Compound & System & Theory & Remark & Result \\
\hline
W substituting for Ru at the Σ5 (310)[001] symmetric tilt grain boundary in CsCl-type RuAl & 1.18 solute atoms per nm² & r2SCAN + Landauer transport & this method missed its lab check on pure metals' clean boundaries; may not be converged & additional specific resistance due to the solute 0.040 fΩ m²; Sharvin-corrected specific resistance 2.43 fΩ m²; mean electron reflection probability 76.1 %; specific Landauer conductance (per unit area) 0.3129 ×10¹⁵ S/m² \\
adsorbed HfCl$_{4}$ on a-Si$_{2}$N$_{2}$O with coverages of 1.7 nm⁻² NH$_{2}$, 3.4 nm⁻² OH and 3.4 nm⁻² NH & molecular adsorbate, areal density 0.85 nm⁻² & r2SCAN+rVV10 & one small patch, and a learned potential made the glass; the surface is metastable, as it has a lower form & q$_{ads}$ (Bader, net) -0.12 e; vacuum level shift ΔE$_{vac}$ due to adsorption 1.21 eV \\
amorphous In-Ga-Zn-O (In:Ga:Zn = 2:2:1) & Ga atom (bonded to 5 O at 1.85 to 2.12 Å), pristine structure from quench run 4 & HSE06 on r2SCAN geometries & such values missed their lab check; a learned potential made the glass & ⁷¹Ga quadrupole coupling constant (C_Q) -14.4 MHz \\
amorphous InGaZnO$_{4}$ with a low mass density of 5.53 g cm⁻³ & O atom (bonded to 2 Ga and 1 Zn; 3.64 Å from the defect) at an O vacancy (charge +2; the missing O was bonded to 1 Ga and 3 Zn; nearest metals Ga at 2.3 Å, Zn at 2.6 Å, Zn at 3.1 Å, Zn at 3.5 Å and Ga at 3.6 Å) & LAK on r2SCAN geometries & such values missed their lab check; a learned potential made the glass & C_Q(¹⁷O) 4.65 MHz \\
Si(001)-(2×1)-H surface with the in-plane lattice strained −3.0% from its unstrained value & reaction SiCl2(g) + H* → SiHCl2* (insertion in a surface bond) at a surface Si atom, in-plane supercell area 2.22 nm² & HSE06-D3(BJ)//r2SCAN+rVV10 & not checked against measurements & adsorption energy prior to reaction, negative for binding -0.86 eV; product energy referenced to the separated reactants -2.15 eV \\
solid Al(C7H19Si2)2(C5H11Si) (C7H19Si2 has SMILES C[Si](C)(C)[CH-][Si](C)(C)C, C5H11Si has SMILES [CH-]=C[Si](C)(C)C) & molecular crystal, space group P-1, 2 formula units per primitive cell & rev-vdW-DF2 & this method missed its lab check on differences between like compounds; this functional's sublimation energies depend on the pseudopotentials & vibrationless sublimation energy Δ$_{sub}$E at 0 K 137.3 kJ/mol; ΔH$_{sub}$(298 K) estimated as ΔE$_{static}$ − 2RT 132.4 kJ/mol; intermolecular cohesive energy (molecules fixed in their crystal conformation) 144.4 kJ/mol; energy change upon gas-phase geometry optimization of a molecule extracted from the crystal -7.1 kJ/mol \\
the gas-phase dissociative ionization e⁻ + Pt(CO)3(NH3) → Pt(CO)3 + NH3⁺ + 2 e⁻ & - & r2SCAN-D4//ωB97X-D3(BJ) & not checked against measurements & E$_{th}$ (thermochemical, 0 K) 10.25 eV \\
hydroxylated β-Ga$_{2}$O$_{3}$(010) with 5.8 terminal and 5.8 bridging OH/nm² & reaction O-H* + SiMe3(NMe2) → O-SiMe3* + HNMe2 (first ligand exchange), in-plane supercell area 1.37 nm² & ωB97M-V//r2SCAN+rVV10 & not checked against measurements & adsorption energy prior to reaction, negative for binding -0.91 eV; ΔE$_{rxn}$ from the separated reactants to the separated products -1.01 eV \\